Calculated properties

Within r2SCAN+rVV10, Zn₃Ba₅O (P4/nmm) is found to have a volume of 32.3 Å³ per atom.
Within DFT-r2SCAN, HfZr2Al12C12 (P3m1) is found to have a density of 4.32 g/cm³, an energy above competing phases of 70 meV/atom, a cohesive energy of 5.98 eV/atom and a states at Fermi level of 0.16 per eV per atom.